We ran r²SCAN+D3(BJ) on Sc2S3 in Fddd and found that its computed minimum direct band gap is 1.332 eV. In the lab, Sc2S3 (Fddd) shows a band gap of 2.8 eV.